| Formula | Symmetry | Case | Method | Remark | Result |
|---|---|---|---|---|---|
| Pt$_{13}$Rh$_{3}$ | Amm2 | neutral rhodium vacancy defect (next to 11 Pt and 1 Rh), simulation box of 32 atoms | r²SCAN-L | - | mean density of states in a window of roughly ±0.4 eV centred on E$_{F}$ 1.553 states/eV per atom |
| InFrO$_{2}$(1 1 0) surface | I-42d | 15.7 Å thick film | MS-PBEl | doubtful: it includes the strain energy of another functional's geometry | γ$_{surf}$ 0.6 J/m² |
| Zr2InSn | P4/mmm | Pb substituting for In, 1 in 8 | r²SCAN+rVV10 | - | substitution energy 0.6 eV |
| ordered PbS$_{0.2}$Se$_{0.4}$Te$_{0.4}$(1 1 0) surface | I4mm | 8.8 Å thick film | HSE06 | - | average nearest-neighbour interatomic distance 2.875 angstrom; separation of the film's two opposite outermost atomic planes 8.087 angstrom; shortest interatomic distance 2.710 angstrom |
| Al$_{5}$Rh$_{4}$Ta | P4/mmm | germanium incorporated on the aluminum sublattice (site 1 of 3), on 1 of 20 sublattice sites | PBEsol | - | substitution energy 1.6 eV |
| Ni$_{3}$PdN | Cm | neutral nitrogen vacancy defect (4-fold site), simulation box of 30 atoms | HSE06 | doubtful: the average over energy may be far from the value at the Fermi level itself, and can even change the other way | mean density of states in a window of roughly ±0.4 eV centred on E$_{F}$ 0.497 states/eV per atom |
| Cu$_{7}$Ni$_{2}$(10-10) surface | P-31m | 11.2 Å thick film | r²SCAN+rVV10 | - | γ$_{surf}$ 2.4 J/m² |
| GaNiLa$_{2}$Si$_{2}$(0 1 0) surface | Imm2 | 6.3 Å thick film | HSE06 | doubtful: it includes the strain energy of another functional's geometry | γ$_{surf}$ 1.4 J/m² |